| crystal | space group | system | functional | remark | result |
|---|---|---|---|---|---|
| amorphous In-Ga oxide (In:Ga = 1:2) | - | In atom (bonded to 6 O; 3.66 Å from the defect) at an O vacancy holding two H (charge 0; as two H on metals; the missing O was bonded to 2 In and 1 Ga; nearest metals Ga at 1.9 Å, Ga at 2.7 Å, In at 2.9 Å, Ga at 3.2 Å and In at 3.3 Å) | HSE06 on r²SCAN geometries | such values missed their lab check, which had only other elements; a learned potential made the glass | indium-115 quadrupolar coupling C_Q 197 MHz |
| In-Ga-O in the amorphous phase (In:Ga at. ratio 1:5) | - | O atom (bonded to 3 Ga; 2.41 Å from the defect) at an O vacancy holding one H (charge -1; as H on metal; the missing O was bonded to 3 Ga; nearest metals Ga at 1.6 Å, Ga at 1.8 Å, Ga at 2.5 Å, Ga at 3.4 Å and Ga at 3.6 Å) | DFT-r2SCAN | not checked against measurements; a learned potential made the glass; metals trap two of the electrons, and in HSE06 such forms are almost never as stable as charge +1; without the cell's charged background, about 0.2 eV higher per unit of positive charge; with the core hole its sign may differ | initial-state O 1s core-level binding energy shift relative to the O average in the defect-free film 0.08 eV; defect-induced initial-state shift in the O 1s binding energy of the same atom -0.43 eV |
| the third transition state in the aqueous cleavage of the Ga-Sb bond of Ga(OH)2(H2O)-SbH2 (a cluster model of GaSb) by HBr | - | 3 further explicit waters, etchant at 1 mol/L, its parts already together, a path on which the metal first binds the new group; at this point: Ga-Sb breaks | B3LYP-D4/C-PCM | - | Ga–Sb(leaving group) distance 3.007 angstrom; magnitude of the imaginary vibrational frequency 66 cm-1 |
| aqueous SiF₃-C(SiH₃)₃ + HF₂⁻ reaction (Si-C bond broken, SiC or SiCO cluster model) | - | explicit solvation by 3 further H2O, 1 mol dm⁻³ etchant, by an associative mechanism | PBE0-D3(BJ)/SMD//B3LYP-D4 | this method missed its lab check | complexation free energy at 25 °C (reactant complex minus separated reactants) 33.5 kJ/mol; relative free energy ΔG of the adduct IM1 at 25 °C (separated reactants taken as zero) 5.4 kJ/mol; free energy of the second transition state (Si–F bond formation and hydrogen transfer) with respect to the isolated reactants at 25 °C 22.2 kJ/mol; relative Gibbs energy of the adduct INT2 (25 °C, separated reactants as zero) 13.8 kJ/mol; Gibbs energy at 25 °C of the third reaction intermediate (bond broken, new group bonded to the center) minus that of the separated reactants 71.5 kJ/mol; ΔG(separated reactants → product complex) at 25 °C -98.1 kJ/mol |
| a shorted capacitor of polar (Pca21) Hf0.5Zr0.5O2 (001) on Ti-ended TiN(111) and under Ta(110) | - | 8 cation planes thick, ordered alloy, rock-salt TiN and bcc Ta strained to fit the film, abrupt single-domain model, polarization counted from cubic fluorite | RPBE on r²SCAN+rVV10 geometries | not checked against measurements | interface-averaged electron Schottky barrier in the up-polarized state minus that in the down-polarized state 0.58 eV; up-polarity energy with respect to down polarity -0.41 J/m^2 |
| ZrHfO₄ | Pc | substitutional Au impurity at the Hf site (Au_Hf), polar orthorhombic phase, Hf and Zr in alternate (001) planes, charge -2, spin 1/2, about C1 symmetry, nucleus: O with 1 Hf at 2.14 Å, 2 Zr at 2.15 to 2.23 Å and 1 Au at 2.24 Å, 2.24 Å from the atom with the most spin | DFT-HSE06 | - | integrated p spin density inside the atomic PAW sphere 0.074 electrons |
| alpha-Ge | - | substitutional O (O_Ge), expt. lattice, q = -1, C2v | DFT-r2SCAN | - | ⟨d(O–Ge)⟩ (defect O, 2 neighbors, 64-site cell, 1 k-point) 1.827 angstrom; net integrated spin magnetization 1 μ_B |
| corundum (Al₂O₃) | - | substitutional Rh impurity at the Al site (Rh_Al), charge -3, spin 1/2, about C1 symmetry, nucleus: O with 3 Al at 1.78 to 1.88 Å, 2.56 Å from the atom with the most spin | DD-PBE0 on HSE06 geometries | this charge is never the stable one | ¹⁷O Fermi contact term -16.8 MHz; ¹⁷O dipolar hyperfine coupling T (A∥ = a_iso + 2T) -3.17 MHz; ¹⁷O nuclear quadrupole coupling e²Qq/h 2.99 MHz; ∫(ρ↑ − ρ↓) dV over the atom's Voronoi cell 0.022 electrons |
| Cu diffusion along the coincidence interface of Ru(0001) with Si-terminated 3C-SiC(111) | - | 4:3 surface unit cells, twist angle 30°, in-plane strain in SiC of 1.4% and 1.4% | RPBE | the same calculation in r2SCAN missed its lab check; an idealized interface; metastable, as the host can rebuild around the defect | migration energy of the Cu interstitial or interstitialcy along [21̄1̄0] 0.47 eV; migration energy of the Cu interstitial or interstitialcy along [011̄0] 0.47 eV |
| initially bare W(100), after adsorbing 7.5 F per nm² | - | 0.80 nm² cell | r²SCAN+rVV10 | r2SCAN+rVV10's magnetism here may be an artefact | ⟨q_Bader⟩ before modification, surface W sites taking up 1 added F -0.11 e; average Bader charge on surface W atoms with 1 added F, after surface modification 0.59 e; d_bb(W–W), mean over intact back bonds, before modification, surface W bonded to 1 added F 2.730 angstrom; mean W–W back-bond length after modification, intact back bonds of surface W bonded to 1 added F 2.776 angstrom |
| silylation Cu(acac)2 + SiHCl₃ → Cu(SiCl₃)(acac) + acacH in the gas phase | - | Hacac: acetylacetone (enol), acac: acetylacetonate | ωB97M-V//ωB97X-D3(BJ) | - | Eckart transmission coefficient for the highest-energy transition state at 100 °C 3.3; Eckart transmission coefficient for the highest-energy transition state at 200 °C 2.1; Eckart transmission coefficient for the highest-energy transition state at 300 °C 1.6; Eckart transmission coefficient for the highest-energy transition state at 400 °C 1.4 |
| amorphous In-Ga-Zn oxide (In:Ga:Zn = 1:3:2) | - | O atom (bonded to 2 Ga and 1 Zn; 3.36 Å from the defect) at interstitial H (charge -1; as a hydroxyl; nearest metals Ga at 2.5 Å, Zn at 2.5 Å, Zn at 2.6 Å, Ga at 2.7 Å and In at 2.9 Å) | HSE06 on r²SCAN geometries | such values missed their lab check; a learned potential made the glass; metals trap two of the electrons, and in HSE06 such forms are almost never as stable as charge +1; includes a lasting rearrangement of the glass | electric quadrupole coupling constant C_Q of the O-17 nucleus 4.60 MHz |
| zincblende GaAs | - | H-Mg pair (Hᵢ–Mg_Ga), minimum-energy configuration at every charge state | DFT-HSE06 | - | ΔE_f (q = 0) at a hydrostatic volume change ΔV/V_0 = -1.5% 110 meV; ΔE_f (q = 0) at a hydrostatic volume change ΔV/V_0 = +1.5% -112 meV; E_form(ε = -1%) − E_form(ε = 0), uniaxial σ ∥ [110], q = 0, lowest-energy orientation 16 meV; E_form(ε = +1%) − E_form(ε = 0), uniaxial σ ∥ [110], q = 0, lowest-energy orientation -46 meV |
| O vacancy plus H close to the interface between orthorhombic-phase HfO₂(100) and amorphous SiO₂ | - | depth into orthorhombic HfO₂ from interface 1: 0.7 Å | DFT-r2SCAN | one site in one model; the defect moves or rebonds away from this site; the passivant doesn't stay bonded at the defect; its depth differs with its charge; not checked against measurements | binding energy (positive if bound) relative to interstitial H 6.1 Å into the orthorhombic HfO2 (Fermi level at the VBM of orthorhombic HfO2) 0.57 eV; binding energy (positive if bound) relative to interstitial H 6.1 Å into the orthorhombic HfO2 (Fermi level at mid-gap of orthorhombic HfO2) 0.57 eV |
| I-covered Ti(0001) (3.4 I atoms per nm² on the terrace) | - | etch step *TiI2 + *I → TiI3(g) (the Ti is an adatom, and takes I from the terrace), periodic surface cell, 1.19 nm² in area | rev-vdW-DF2//r²SCAN+rVV10 | not checked against measurements; its electronic state is in doubt; r2SCAN+rVV10's magnetism here may be an artefact | E_rxn to the adsorbed product (lowest-energy configuration found) -0.04 eV |
| zinc-blende ZnSe | F-43m | Cl on Se's site next to In on Zn's site, charge 0, atom: In with 3 Se at 2.72 to 3.08 Å, 1 Zn at 2.74 Å and 1 Cl at 2.94 Å, part of the defect | PBEsol ΔSCF on r²SCAN geometries | such values missed their lab check, which had only other elements | ΔE_B(In 3d) relative to In_Zn (q = +1) -1.17 eV |
| FE Hf₀.₅Zr₀.₅O₂(111) (Pca2_1) between (111)-oriented platinum plates with no voltage across them | - | 6 cation planes thick, ordered alloy, fcc Pt strained to fit the film, abrupt single-domain model, polarization counted from cubic fluorite, with Nb in place of all the outermost cations and 1/2 O added for each outermost cation at its top interface, polarized toward the top interface, planes counted from the interface that the polarization points away from | r²SCAN+rVV10 | not checked against measurements; an electrode reconstructed; the film became distorted at an interface | DOS at the Fermi level in cation layer 1 0.029 per eV per cation; DOS at the Fermi level in cation layer 2 0.0019 per eV per cation; DOS at the Fermi level in cation layer 3 0.00012 per eV per cation; DOS at the Fermi level in cation layer 4 0.00023 per eV per cation; DOS at the Fermi level in cation layer 5 0.0052 per eV per cation; DOS at the Fermi level in cation layer 6 0.12 per eV per cation |
| fourth transition state in the aqueous cleavage of the Si-N bond of Si(OH)F2-NHSiH3 (a cluster model of silicon nitride) by HF2⁻ with NH4⁺ | - | 3 further explicit waters, etchant at 1 mol/L, its parts already together, associative path; at this point: Si-N breaks and H transfer | ωB97M-V/SMD//B3LYP-D4 | - | Wiberg bond index (WBI) for the Si-N bond to the departing group 0.07; IAO atomic charge at the Si centre 1.99 e; intrinsic atomic orbital (IAO) charge of the departing nitrogen -1.00 e |
| Ru(0001), with a quarter layer of O in hcp hollows (2×2) | - | Cl atom (bonded to Ge; one of 3 alike) of intact adsorbed GeCl4, coverage 0.99 per nm² | r²SCAN+rVV10 | at best metastable, as a reacted form is lower | d_Cl-Ge 2.12 angstrom; vertical distance above the highest heavy atom of the adsorbate-free surface 2.5 angstrom |
| WBr₅ + CH₃CH(CH₃)OH → W(CH₃CH(CH₃)O)Br₄ + HBr (protonolysis, gas phase) | - | - | PBE0-D3(BJ)//ωB97X-D3(BJ) | the same calculation in ωB97M-V missed its lab check on activation energies; strong spin-orbit coupling is left out | H(TS) − H(separated reactants) at 298 K on the doublet (S = 1/2) surface -16.6 kJ/mol |
| orthorhombic Pbcn Hf₀.₅Zr₀.₅O₂ | - | ε_xx = ε_yy = +3% referred to the polar phase's (011) plane, this phase's own lowest-energy orientation, one SQS realization, Hf₁₆Zr₁₆O₆₄ | HSE06 on r²SCAN+rVV10 geometries | not checked against measurements | energy of the highest filled state with respect to the polar Pca2_1 film's, with the anions as the alignment reference -0.29 eV; CBO with respect to the polar Pca21 film, aligned at the anions 0.01 eV |
| 4H-SiC | P63mc | Ga on Si's site next to interstitial F, 4H polytype, charge -1, spin 1/2, on the hexagonal site of Si, about C1 symmetry, nucleus: Si with 1 F at 1.79 Å and 4 C at 1.89 to 1.94 Å, 1.89 Å from the atom with the most spin | r²SCAN on HSE06 geometries | this charge is never the stable one | ∫(ρ↑ − ρ↓) dV over the atom's Voronoi cell -0.009 electrons |
| Ti adatom on TiSi₂(110) (C49 structure, Si-terminated) | - | terminating atoms displaced, lowest energy found at the periodicity of the truncated bulk | RPBE | not checked against measurements; its lowest form is Si vacancy plus Ti on Si's site plus 2 × Si adatom; a lower form of the defect may exist; uses lower magnetic states in which it wasn't relaxed; another, rearranged cut of this plane is lower; this form of the face wouldn't be stable in equilibrium | effective formation energy E_f,eff at T = 300 °C, referenced to the stoichiometric bulk 0.63 eV |
| Na substituted at the Nb position in non-crystalline Ni₆₀Nb₄₀ | - | site-averaged | DFT-r2SCAN | this method missed its lab check; a learned potential made the glass; only 1 site gave a value; sites were chosen for an easy hop of the host's atom | vacancy-hop activation energy relative to Nb self-diffusion (migration barrier difference minus binding energy) -0.51 eV |
| amorphous In-Ga-Zn-O (In:Ga:Zn = 1:1:4) | - | Zn atom (bonded to 4 O; 3.93 Å from the defect) at an O vacancy (charge +2; the missing O was bonded to 1 In and 2 Zn; nearest metals Zn at 1.9 Å, Zn at 2.2 Å, Zn at 2.6 Å, In at 3.0 Å and In at 3.4 Å) | HSE06 on r²SCAN geometries | such values missed their lab check; a learned potential made the glass | ⁶⁷Zn NMR quadrupolar coupling parameter C_Q -14.3 MHz |
| a shorted capacitor of polar (Pca21) Hf0.5Zr0.5O2 (001) between Ti-ended TiN(111) electrodes | - | 8 cation planes thick, ordered alloy, rock-salt TiN strained to fit the film, abrupt single-domain model, polarization counted from cubic fluorite, with 1/2 O added and 1/2 H added for each outermost cation at its top interface | PBEsol on r²SCAN+rVV10 geometries | not checked against measurements | interface-averaged electron Schottky barrier in the up-polarized state minus that in the down-polarized state 0.38 eV; up-polarity energy with respect to down polarity -0.16 J/m^2 |
| α-quartz SiO₂ | P3₂21 | C-As pair (C_O–As_Si), total spin moment of 0 μB in the +1 charge state and 1 μB in the 0 charge state | DD-r²SCAN | it has rearranged away from the named sites; the same atoms are lower as another defect; such values missed their lab check | E_rel (q = +1, from the q = 0 geometry) 1.52 eV; Huang–Rhys factor S for relaxation in charge state +1 from the geometry of charge state 0 35; effective phonon energy at charge +1, +1/0 configuration coordinate 36 meV; E_rel (q = 0, from the q = +1 geometry) 1.55 eV; Huang–Rhys factor S for relaxation in charge state 0 from the geometry of charge state +1 33; effective phonon energy at charge 0, +1/0 configuration coordinate 40 meV |
| parallel heterobilayer of MgCl₂ on GaS with AbbA CaB stacking | - | registry given bottom first, anions in caps, strained to a shared lattice constant a | r²SCAN+rVV10 | not checked against measurements | valence band edge vs. the vacuum level above the top surface (at 0.25 of the way along Γ→K) -6.353 eV; contribution of layer 1 from the bottom to the valence band maximum 98 %; contribution of layer 2 from the bottom to the valence band maximum 2 %; E_CBM(M) − E_vac (top side) -3.639 eV; CBM weight on layer 1 from the bottom 100 %; CBM weight on layer 2 from the bottom 0.00 % |
| acidic Ti–N hydrolysis of Ti(OH)₃-NHTi(OH)₃ (oxidized Ti nitride surface cluster) with H₃O⁺(aq) | - | 3 additional explicit water molecules, 1 M etchant, hydrolysis | PBE0-D3(BJ)/SMD//B3LYP-D4 | this method missed its lab check; no saddle was found, so a constrained structure stands in for it; includes the metal's uptake of water; the metal may hold too few waters; forms with a further bridge, which can be much lower, were left out | free energy barrier to Ti–N bond breaking measured from the isolated reactants at 25 °C -5.4 kJ/mol |
| HNMe2 adsorbed on AlN(10-10), with one NH2 on each top Al and one H on each top N | - | adsorbed without dissociation, 1.08/nm² | r²SCAN+rVV10 | - | net Bader charge of the adsorbate -0.02 e; ΔE_vac on adsorption -0.03 eV |
| bixbyite In₂O₃ | Ia3̄ | O-Hf pair (Oᵢ–Hf_In), charge 0, spin 1/2, on the In site with 6 O at a mean 2.19 Å, about C1 symmetry, nucleus: O with 3 In at 2.11 to 2.23 Å and 1 Hf at 2.16 Å, 2.49 Å from the atom with the most spin | DFT-HSE06 | this charge is never the stable one | ¹⁷O Fermi contact term -6.87 MHz; ¹⁷O dipolar hyperfine coupling T (A∥ = a_iso + 2T) -4.30 MHz; ¹⁷O nuclear quadrupole coupling e²Qq/h -0.98 MHz; asymmetry of the EFG tensor 0.76; ∫(ρ↑ − ρ↓) dV over the atom's Voronoi cell 0.022 electrons; PAW-sphere s spin population of the atom 0.001 electrons |
| palladium vacancy at the silicon-terminated (100) face of PdSi in the MnP structure | - | ideal bulk termination | RPBE + transition-state theory with r²SCAN vibrations | the same calculation in r2SCAN missed its lab check on pure metals' adatoms; its lowest form is Si vacancy plus Si on Pd's site; another, rearranged cut of this plane is lower; this ideal face wouldn't be stable in equilibrium | decimal logarithm of the defect diffusivity in cm²/s for surface migration across [010] at 300 °C -11.9 |